α-quartz silicon dioxide (P3221), nearest-neighbor Ge_Si–H_i pair, charge 0, spin 1/2, about C1 symmetry, nucleus: O with 1 Si at 1.62 Å and 1 Ge at 1.80 Å, 1.8 Å from the atom with the most spin | DD-PBE0 on HSE06 geometries (remark: this charge is never the stable one) | isotropic ¹⁷O hyperfine constant A_iso -60.3 MHz | electron–nuclear dipolar coupling constant T for ¹⁷O (A∥ = A_iso + 2T) -19.1 MHz | ¹⁷O quadrupolar coupling constant C_Q -5.42 MHz | atomic spin population (Voronoi partitioning) 0.106 electrons
InGaZnO4 (P2/m), Sn on Ga's site next to interstitial O, Ga and Zn ordered in rows, charge 0, spin 1/2, about C1 symmetry, nucleus: O with 1 Ga at 1.84 Å, 2 Zn at 2.14 to 2.15 Å and 1 In at 2.38 Å, with the most spin | HSE06 (remark: this charge is never the stable one) | isotropic ¹⁷O hyperfine constant A_iso -73.6 MHz | electron–nuclear dipolar coupling constant T for ¹⁷O (A∥ = A_iso + 2T) -87.0 MHz | ¹⁷O quadrupolar coupling constant C_Q -7.75 MHz | η_EFG 0.33 | atomic spin population (Voronoi partitioning) 0.519 electrons | s-orbital spin population in the atom's PAW sphere 0.013 electrons